Simulation summary

Task: estimate the HSE06 hybrid DFT result for a defect pair of the O interstitial and C at the Si position (O<sub>i</sub>–C<sub>Si</sub>) in beta-Si<sub>3</sub>N<sub>4</sub> [P6<sub>3</sub>/m] (charge -1, spin 1/2, about C1 symmetry, nucleus: N with 3 Si at 1.72 to 1.76 Å, 2.92 Å from the atom with the most spin) (remark: this charge is never the stable one).
Answer: principal ¹⁴N hyperfine value (smallest in size) 0.32 MHz, principal ¹⁴N hyperfine value (middle in size) 0.32 MHz, principal ¹⁴N hyperfine value (largest in size) 8.87 MHz and core-polarization part of the isotropic ¹⁴N hyperfine coupling -2.67 MHz